Simulation summary

B6As5Sb [Pm] by PBEsol (remark: doubtful) → electron effective mass 0.29 m_0
Fe2Pb [P-3m1] by PET-OMat-S (machine-learned potential) → ΔEf 0.53 eV atom⁻¹
OsSn2 [I4/mcm], ε_[100] = +3%, uniaxial by OFR2 (remark: doubtful: the cell's symmetry or starting geometry may have kept it from a lower structure) → near-Fermi-level density of states (DOS, window half-width ≈ 0.2 eV) 0.852 states/eV per atom
HgRhF6 [R-3] by r2SCAN → ΔEf -1.68 eV atom⁻¹
CsBe4Sb3 [P4/mmm] by mBEEF → ΔEf 0.03 eV atom⁻¹
BaRh3Zn2 [P6/mmm] by PBEsol (remark: doubtful: the average over energy may be far from the value at the Fermi level itself, and can even change the other way) → near-Fermi-level density of states (DOS, window half-width ≈ 0.2 eV) 1.151 states/eV per atom
Fe3GeO4 [I-42m] by TM (remark: not the ground state; doubtful: it includes the strain energy of another functional's geometry) → ΔEf -0.81 eV atom⁻¹
LuAu2 [Cmmm], at the lattice parameters of UAu2 by r2SCAN → near-Fermi-level density of states (DOS, window half-width ≈ 0.4 eV) 0.561 states/eV per atom